Crystal; Space group; Case; Theory; Result
PtCaGe2; Cmcm, #63; -; r²SCAN; "field gradient Vzz (Pt) -11.0 ×10²¹ V/m²; field gradient's asymmetry (Pt) 0.21"
CaMg2P2O8; P-3, #147; at T = 300 K; r²SCAN; "lattice thermal conductivity 3.4 W/(m K); isotopically pure lattice thermal conductivity 3.4 W/(m K); lattice thermal conductivity in 100 nm grains 2.8 W/(m K); lattice thermal diffusivity 1.7 mm²/s; heat capacity weighted anharmonic linewidth percent of frequency 2.3"